With r2SCAN, we obtain for the Si primary knock-on atom (PKA) in silicon carbide (SiC) in #186 (4H stacking, struck atom on one of the non-equivalent sites with 4 C first neighbours, 0 K cell of 192 atoms, knock-on direction [1 -0.01 -0.99 -0.23], tilted 4° from the vector to a bonded neighbour, C atom 1.9 Å ahead along the recoil line and 0.1 Å off it, individual trajectory with 20.6 eV initial kinetic energy) (remark: not checked against measurements) a stored energy of the relaxed damage of 10.71 eV.
Calculations on Mg-doped polar orthorhombic HfO<sub>2</sub> (Pca2₁) with Mg on 3.12% of cation sites and charge-compensating vacancies on 1.56% of O sites (stress-free, one Hf<sub>31</sub>MgO<sub>63</sub> SQS, homogeneous ferroelectric reversal along the tetragonal-mediated path) with HSE06 on r²SCAN+rVV10 geometries yield a calculated band gap (at the transition state) of 5.9 eV.
Calculations on the band of the Si-B stretch of BH2 bonded to two Si (mixed with the motion of the slab's own bonds; the lower in wavenumber of 2 such; one mode per cell) at the reacting site after the step BH3(g) + H* → BH2* + H2(g) (at a surface Si atom) on H-terminated Si(001)-(2×1) (supercell cross-section 2.4 nm²) with PBEsol (remark: not checked against measurements; the product may have lower forms; rough, from few k-points) yield an integrated IR absorption intensity per cell, summed over both in-plane polarisations of 27 km/mol.
Calculations on atomic iodine adsorbed on Si-terminated NbSi<sub>2</sub>(10-12) with rev-vdW-DF2 yield a nearest-neighbour I_ads–Si_surf distance of 2.59 Å and a nearest-neighbour I_ads–Nb_surf distance of 2.96 Å.
With r2SCAN, we obtain for a vacancy of O next to interstitial H in alpha-quartz GeO2 in P3121 (charge +1, atom: Ge with 3 O at 1.74 to 1.95 Å and 1 Ge at 2.50 Å, 1.3 Å from the defect) (remark: the vacancy's electrons may be shared out unevenly) a ground-state q<sub>Bader</sub>(Ge) of 1.79 e and a defect-induced change in the Bader charge on germanium of -0.73 e.
With ωB97M-V//r²SCAN+rVV10, we obtain for the reaction O-H* + SiMe3(NMe2) → O-SiMe3* + HNMe2 (SiMe3(NMe2) = (dimethylamino)trimethylsilane) on a-SiO<sub>2</sub> with a surface OH coverage of 4.1 per nm² (simulation cell cross-section 1.45 nm²) (remark: r2SCAN+rVV10 missed its lab check on barriers; one patch of a glass that a learned potential made; the saddle may be that of another motion; the slab has a lower form) a barrier height measured from the adsorbed state of 0.51 eV and a saddle-point energy relative to the isolated reactants of -0.55 eV.
With r²SCAN+rVV10, we obtain for the etch step *YF2 + HCl(g) → *YF2-Cl + H (on 1 O) (HCl splitting its H-Cl bond) on fluorinated bixbyite Y2O3(111), with 3.1 bridging F per nm² (1.94 nm² cell) (remark: charges from the smooth valence density) a total QTAIM charge of the gas-derived atoms with the reaction products adsorbed of -0.11 e.
With r²SCAN + Boltzmann transport with a constant relaxation time, we obtain for Nb3Al2N in P4132 (r2SCAN structure) (remark: this method missed its lab check on Hall coefficients for a constant mean free path) an ordinary low-field Hall coefficient R<sub>H</sub> at 295 K (negative for electrons) of 2.76 ×10⁻¹⁰ m³/C.
Calculations on the gas-phase reaction Mo(EtCp)2H2 → Mo(EtCp)H2 + EtCp with a collision-limit estimate on r²SCAN-D4//PBE0-D3(BJ) (remark: not checked against measurements; a ground state's spin is unsure) yield an upper bound on log10(k∞/s⁻¹) at 200 °C of -27.2, an upper bound on log10(k∞/s⁻¹) at 300 °C of -18.3 and an upper bound on log10(k∞/s⁻¹) at 400 °C of -12.0.
Calculations on Cl on Se's site next to interstitial H in 2H-WSe2 in P63/mmc (2H polytype, at the measured lattice, charge 0, atom: Cl with 2 W at 2.54 Å and 2 Se at 2.93 Å, part of the defect) with r2SCAN yield a ground-state q<sub>Bader</sub>(Cl) of -0.55 e.
Calculations on a polar o-phase (Pca21) Hf<sub>0.5</sub>Zr<sub>0.5</sub>O<sub>2</sub> (111) film with 5 layers of metal ions and vacuum on both sides ([001] polar axis, Hf and Zr on alternating atomic planes, adsorption of 4 H<sub>2</sub>O per face plus transfer of 1 H⁺ from the positive to the negative face in each 45 Å² cell) with r²SCAN+rVV10 (remark: not checked against measurements) yield an eff. coordination no., cation layer 1 from the positive-polarization side of 6.9, an eff. coordination no., cation layer 2 from the positive-polarization side of 6.8, an eff. coordination no., cation layer 3 from the positive-polarization side of 6.8, an eff. coordination no., cation layer 4 from the positive-polarization side of 6.7 and an eff. coordination no., cation layer 5 from the positive-polarization side of 6.7.
With rev-vdW-DF2, we obtain for atomic Si on the Al-terminated θ-CuAl2(001) surface (lowest-energy site at a coverage of 1.4 Si/nm²) a Si z-coordinate relative to the top atoms of the clean slab (positive towards vacuum) of 1.37 Å, a shortest Si–Cu distance of 2.49 Å, a shortest Si–Al distance of 2.58 Å and a Si Bader charge of -1.33 e.